compound	symmetry	method	atomic volume [Å3/atom]
BaCo2GeO6	I4/mmm	r²SCAN+U	13.6
SrZnTe2	P42/mmc	DFT-r2SCAN	31.1